{"formula": "RuCrAs2", "sg": "Pmc21", "xc": "vdW-DF-C09", "DOS near EF (about ±0.2 eV) [states/eV per atom]": 0.733, "spin polarization near the Fermi level [%]": 4.90, "maximum atom-resolved spin moment [μB]": 2.072}
{"formula": "K2HgF6", "sg": "Fm-3m", "xc": "r2SCAN meta-GGA", "DOS near EF (about ±0.2 eV) [states/eV per atom]": 0.855}
{"formula": "Ag7Ni2", "sg": "I4/mmm, tetragonal", "case": "started as I4/mmm", "xc": "WC", "DOS near EF (about ±0.2 eV) [states/eV per atom]": 0.603}
{"formula": "Pd5PbAs", "sg": "P4/mmm, tetragonal", "case": "-2.4% biaxial strain in the (001) plane", "xc": "r²SCAN+rVV10", "mean biaxial stress (tension positive) [GPa]": -5.498}
{"formula": "SrCa2MoN4", "sg": "Pmn21, orthorhombic", "case": "at 2 GPa", "xc": "DFT (PBEsol)", "remark": "doubtful", "hole effective mass mh* harmonically averaged over directions [m₀]": 1.872}
{"formula": "KInF3", "sg": "R-3, rhombohedral", "xc": "SevenNet-l3i5 (machine-learned potential)", "mean atomic volume [Å³ per atom]": 19}
{"formula": "FePt3Cu2", "sg": "P4/mmm, tetragonal", "xc": "r2SCAN meta-GGA", "mean atomic volume [Å³ per atom]": 14}
{"formula": "rock salt NbC", "sg": "Fm-3m, cubic", "case": "+3.38% shear strain between [110] and [001]", "xc": "HISS", "remark": "doubtful: the differences between the cells may be largely numerical noise or rounding", "DOS near EF (about ±0.2 eV) [states/eV per atom]": 0.269, "average Fermi velocity [10⁵ m/s]": 10.85}
{"formula": "Pt5Cu7", "sg": "Cm", "case": "-1.5% biaxial strain in the (001) plane", "xc": "r2SCAN meta-GGA", "mean atomic volume [Å³ per atom]": 13}
{"formula": "beta-cristobalite SiO2", "sg": "I-42d, tetragonal", "xc": "BEEF-vdW", "Hill shear modulus [GPa]": 31.22, "modulus of elasticity (Hill average) [GPa]": 68.87, "single-crystal elastic constant C11 [GPa]": 88.71, "single-crystal elastic constant C12 [GPa]": -34.53, "single-crystal elastic constant C13 [GPa]": 20.46, "observed": "SiO2 (amorphous): shear modulus 30 GPa (288 K, fibre); SiO2 (amorphous, vitreous): Young's modulus 73 GPa (298 K)"}
{"formula": "MAX-phase V2GaC", "case": "+2.4% biaxial strain in the (10-10) plane", "xc": "HSEsol", "DOS near EF (about ±0.2 eV) [states/eV per atom]": 0.421, "ΔE vs. the undeformed cell [meV atom⁻¹]": 17.83, "mean biaxial stress (tension positive) [GPa]": 9.904}
{"formula": "Ge5C3", "sg": "P-4m2, tetragonal", "xc": "WC", "E_f [eV/atom]": 1.1}
{"formula": "LiAgIn2Se4", "sg": "Fmm2, orthorhombic", "xc": "r2SCAN meta-GGA", "calculated density [g/cm3]": 5.071, "avg. NN distance rNN [Å]": 2.568}
{"formula": "double perovskite Ba2CdWO6", "sg": "Fm-3m, cubic", "xc": "SevenNet-l3i5 (machine-learned potential)", "bulk modulus B [GPa]": 117}
{"formula": "LaSc3As4Se4", "sg": "Pm, monoclinic", "case": "+1.5% biaxial strain in the (010) plane", "xc": "PET-MAD-S 1.6 (machine-learned potential)", "ΔE vs. the undeformed cell [meV atom⁻¹]": 3.224, "mean biaxial stress (tension positive) [GPa]": 1.535}
{"formula": "ordered Na0.5Li0.5ScS2", "sg": "P3m1, trigonal", "xc": "HSE06 hybrid DFT", "CBM effective mass [m₀]": 0.79}